Computed values

hexagonal lanthana (P3̄m1, trigonal), hafnium replacing lanthanum complexed with nitrogen replacing oxygen, charge +1, spin 1/2, on the O site with 6 La at a mean 2.73 Å, about C1 symmetry, nucleus: La with 7 O at 2.35 to 2.85 Å, 4.83 Å from the atom with the most spin | DD-PBE0 on HSE06 geometries (remark: this charge is never the stable one; the isotropic part lacks core polarization) | isotropic hyperfine constant a_iso of ¹³⁹La 9.86 MHz | lanthanum-139 axial hyperfine parameter b (with A∥ = a + 2b) 1.60 MHz